Calculated properties

Crystal	Space group	Case	Method	Density of states within about 0.4 eV of the Fermi level [states/eV per atom]
CSi5	P-6m2	-	SCAN	0.100
GaIn3Br3	Pm-3m	Al_Ga defect, substituted fraction x = 1/4	DFT (PBE)	0.310